DFT results

## Pt2Ge3 in P21/c, no spin
DFT (r2SCAN) results
mass density: 11.49 g cm⁻³
crystal binding energy relative to isolated atoms: 5.01 eV atom⁻¹
N(E$_F$): 0.222 per eV per atom

## TaO$_2$(NO$_3$) in P2$_1$/c, #14
r²SCAN+rVV10 results
mass density: 5.84 g cm⁻³
signed distance to the hull of all other phases (positive above): 42 meV per atom
crystal binding energy relative to isolated atoms: 5.54 eV atom⁻¹

## Nb$_5$Si$_2$ in Fmmm, #69
DFT (r2SCAN) results
mass density: 7.41 g cm⁻³
signed distance to the hull of all other phases (positive above): 80 meV per atom
crystal binding energy relative to isolated atoms: 6.41 eV atom⁻¹
N(E$_F$): 0.73 per eV per atom

## CuFe2O2F4 in P42/mnm
r²SCAN+rVV10 results
mass density: 4.85 g cm⁻³
signed distance to the hull of all other phases (positive above): 45 meV per atom
crystal binding energy relative to isolated atoms: 4.60 eV atom⁻¹